Mg₂CrWO₆ [No. 1] was studied in r²SCAN+U, where its mean phonon frequency (Mg) equals 328 cm-1, its mean phonon frequency (Cr) equals 310 cm-1, its mean phonon frequency (W) equals 187 cm-1 and its mean phonon frequency (O) equals 462 cm-1.

Within PBEsol, Fe3PdN [Pm-3m] is found to have a current weighted mean free path at 300 K of 5.5 nm and a currents spin polarisation towards the majority of 32 %.